amorphous phase of Y₂Si₂O₇, reaction Si-O + HF → Si-F + H-O of one molecule with one Si-O bond, for cleavage of an individual 1.57 Å Si–O bond chosen for a low-lying transition state, target Si bearing 4 O, departing O shared by 1 Si and 2 Y at 125° and 140° to that bond by transition-state theory on r2SCAN+rVV10 (remark: not checked against measurements; a learned potential made the glass; other bonds change too; the search is unsure in glasses with a metal; the highest of 2 saddles; includes the molecule's move from another atom, where it may react more easily; the attacked bond doesn't fully break; no tunnelling or back reaction) → log10 rate coefficient (s⁻¹, molecule already at the bond, 400 °C) 11.3, log10 rate coefficient (s⁻¹, molecule already at the bond, 900 °C) 12.1
sulfur diffusion from below toward the Cu(100) surface, 1.7 S atoms/nm², from the most stable site 2.15–4.3 Å below the surface to the most stable surface site by RPBE + harmonic transition-state theory on rescaled rev-vdW-DF2 geometries and vibrations (remark: not checked against measurements; the saddle leads to a state with a displaced host atom) → log₁₀ k (T = 200 °C, k in s⁻¹) 12.1, log₁₀ k (T = 300 °C, k in s⁻¹) 12.2, log₁₀ k (T = 400 °C, k in s⁻¹) 12.3
F penetration into TiSi(210) (Si/Ti termination), axes b < c < a, 1.0 F atoms/nm², from its most stable site on the surface to that up to 2.15 Å deep by rev-vdW-DF2 + harmonic transition-state theory (remark: not checked against measurements) → log₁₀ k (T = 200 °C, k in s⁻¹) -21.0, log₁₀ k (T = 300 °C, k in s⁻¹) -15.3, log₁₀ k (T = 400 °C, k in s⁻¹) -11.2
S penetration into Ru(101̄1), S coverage 1.5 nm⁻², inward, lowest-energy surface site → lowest-energy site at 2.15–4.3 Å depth by BEEF-vdW + harmonic transition-state theory on rescaled rev-vdW-DF2 geometries and vibrations (remark: not checked against measurements; the saddle leads to a state with a displaced host atom) → log₁₀ k (T = 200 °C, k in s⁻¹) -48.2, log₁₀ k (T = 300 °C, k in s⁻¹) -37.6, log₁₀ k (T = 400 °C, k in s⁻¹) -30.1
N migration toward the Al-terminated (110) face of Al₃Ti from below, 1.4 × 10¹⁴ N atoms/cm², migration from the most favorable site 2.15–5 Å deep to the most favorable one no deeper than 2.15 Å by r2SCAN+rVV10 + harmonic transition-state theory on rescaled rev-vdW-DF2 geometries and vibrations (remark: not checked against measurements) → log₁₀ k (T = 200 °C, k in s⁻¹) -1.4, log₁₀ k (T = 300 °C, k in s⁻¹) 1.1, log₁₀ k (T = 400 °C, k in s⁻¹) 2.8
inward diffusion of C at the TiN(100) surface, θ_C = 1.4 atoms/nm², lowest surface minimum → lowest subsurface minimum ≤ 2.15 Å deep by BEEF-vdW + harmonic transition-state theory on rescaled rev-vdW-DF2 geometries and vibrations (remark: not checked against measurements; run without spin, though it may be magnetic) → log₁₀ k (T = 200 °C, k in s⁻¹) 11.8, log₁₀ k (T = 300 °C, k in s⁻¹) 11.9, log₁₀ k (T = 400 °C, k in s⁻¹) 12.0
penetration of atomic nitrogen into the silicon-terminated (011) surface of IrSi, axes b < a < c, the most weakly bound atom of an adsorbed layer of 5.1 N atoms/nm² (4 per cell), with the others left on the surface, from its most stable site on the surface to that up to 2.15 Å deep by BEEF-vdW + harmonic transition-state theory on rescaled rev-vdW-DF2 geometries and vibrations (remark: not checked against measurements; the layer reconstructs the surface, and other reconstructions may be lower; metastable, as a structure with two adatoms bonded lies lower; a whole plane shifted sideways, so it may depend on the slab's size; the saddle leads to a state with another adatom moved) → log₁₀ k (T = 200 °C, k in s⁻¹) -14.3, log₁₀ k (T = 300 °C, k in s⁻¹) -9.5, log₁₀ k (T = 400 °C, k in s⁻¹) -6.2
amorphous phase of La₂Si₂O₇, reaction Si-O + H2 → Si-H + H-O of one molecule with one Si-O bond, for cleavage of an individual 1.63 Å Si–O bond chosen for a low-lying transition state, target Si bearing 4 O, departing O shared by 1 Si and 2 La at 99° and 124° to that bond by transition-state theory on r2SCAN+rVV10 (remark: not checked against measurements; a learned potential made the glass; other bonds change too; the search is unsure in glasses with a metal; the highest of 2 saddles; includes the molecule's move from another atom, where it may react more easily; rough, as the saddle's unstable mode wasn't resolved; a higher saddle may lie on the way; no tunnelling or back reaction) → log10 rate coefficient (s⁻¹, molecule already at the bond, 400 °C) 6.5, log10 rate coefficient (s⁻¹, molecule already at the bond, 900 °C) 8.9
porous OSG (SiCOH) with CH3/Si = 2/3 (Si₂₇C₁₈O₄₅H₅₄ cell), reaction Si-CH3 + CH3OH → Si-OCH3 + CH4 of one molecule with one Si-CH3 bond, one site picked for a low-lying TS, d(Si–C) = 1.84 Å, attacked Si bound to 3 O + 1 C, leaving C to 3 H + 1 Si, ∠Si–C–X = 110°, 111°, 111° by transition-state theory on r2SCAN+rVV10 (remark: not checked against measurements; the glass is a bond-switching model; may be several orders of magnitude too high; no tunnelling or back reaction) → log10 rate coefficient (s⁻¹, molecule already at the bond, 25 °C) -20.4, log10 of the reaction rate per bond in s⁻¹ at 25 °C, in equilibrium with the gas at 1 bar -20.5
H penetration into Pd(111), most weakly bound H of a 10.1 atoms/nm² adlayer (6 per cell), others left on the surface, from its most stable site ≤2.15 Å deep to the most stable one 2.15–4.3 Å deep, no tunneling by r2SCAN+rVV10 + harmonic transition-state theory on rescaled rev-vdW-DF2 geometries and vibrations (remark: not checked against measurements) → log₁₀ k (T = 200 °C, k in s⁻¹) 9.8, log₁₀ k (T = 300 °C, k in s⁻¹) 10.3, log₁₀ k (T = 400 °C, k in s⁻¹) 10.6
N penetration into Nb(110), 1.6 N nm⁻², initial state: lowest-energy site ≤ 2.15 Å deep, final state: lowest-energy site 2.15–4.3 Å deep by BEEF-vdW + harmonic transition-state theory on rescaled rev-vdW-DF2 geometries and vibrations (remark: the same calculation in rev-vdW-DF2 missed its lab check) → log₁₀ k (T = 200 °C, k in s⁻¹) -2.2, log₁₀ k (T = 300 °C, k in s⁻¹) 0.4, log₁₀ k (T = 400 °C, k in s⁻¹) 2.3
amorphous GeSe, reaction Ge-Ge + H2 → Ge-H + H-Ge of one molecule with one Ge-Ge bond, at one 2.52 Å bond picked as typical, with the attacked Ge bonded to 4 Ge, and the leaving Ge to 2 Se and 2 Ge at angles of 85°, 114° and 120° to the bond by transition-state theory on r2SCAN+rVV10 (remark: not checked against measurements; a learned potential made the glass; other bonds change too; may be several orders of magnitude too high; the highest of 3 saddles; no tunnelling or back reaction) → log10 rate coefficient (s⁻¹, molecule already at the bond, 25 °C) -7.8, log10 of the reaction rate per bond in s⁻¹ at 25 °C, in equilibrium with the gas at 1 bar -16.9
O penetration into Ti(0001), 1.9 O nm⁻², initial state: lowest-energy site ≤ 2.15 Å deep, final state: lowest-energy site 2.15–4.3 Å deep by RPBE + harmonic transition-state theory on rescaled rev-vdW-DF2 geometries and vibrations (remark: the same calculation in rev-vdW-DF2 missed its lab check; magnetic, but relaxed without spin; a lower route may have been missed) → log₁₀ k (T = 200 °C, k in s⁻¹) -2.3, log₁₀ k (T = 300 °C, k in s⁻¹) 0.4, log₁₀ k (T = 400 °C, k in s⁻¹) 2.3
penetration of atomic carbon into the aluminum-terminated (110) surface of Al₃Ta, θ_C = 1.4 atoms/nm², lowest surface minimum → lowest subsurface minimum ≤ 2.15 Å deep by r2SCAN+rVV10 + harmonic transition-state theory on rescaled rev-vdW-DF2 geometries and vibrations (remark: not checked against measurements) → log₁₀ k (T = 200 °C, k in s⁻¹) 0.7, log₁₀ k (T = 300 °C, k in s⁻¹) 2.8, log₁₀ k (T = 400 °C, k in s⁻¹) 4.4
outward migration of O at the tetragonal MoSi₂(110) surface with mixed Mo/Si termination, 1.9 × 10¹⁴ O atoms/cm², migration from the most favorable site 2.15–4.3 Å deep to the most favorable one no deeper than 2.15 Å by RPBE + harmonic transition-state theory on rescaled rev-vdW-DF2 geometries and vibrations (remark: not checked against measurements) → log₁₀ k (T = 200 °C, k in s⁻¹) 5.0, log₁₀ k (T = 300 °C, k in s⁻¹) 6.5, log₁₀ k (T = 400 °C, k in s⁻¹) 7.5
H penetration into Mo(100), H coverage 1.3 atoms/nm², from the most stable subsurface site up to 2.15 Å deep to the most stable site at 2.15–4.3 Å depth, tunneling neglected by RPBE + harmonic transition-state theory on rescaled rev-vdW-DF2 geometries and vibrations (remark: the same calculation in rev-vdW-DF2 missed its lab check) → log₁₀ k (T = 200 °C, k in s⁻¹) 9.5, log₁₀ k (T = 300 °C, k in s⁻¹) 10.2, log₁₀ k (T = 400 °C, k in s⁻¹) 10.6